Simulation summary

compound	functional	remark	activation barrier relative to the adsorbed reactant [eV]
elementary step HCOO* + * → CO2* + H* on Mo(111)	rev-vdW-DF2	this method missed its lab check; the path may rise further; only an estimate, as no saddle converged	0.38
surface reaction CCH2CHCH(O)CHC_ads → CHCH(O)CHC_ads + CH2C_ads over Ru(0001)	RPBE//rev-vdW-DF2	-	0.77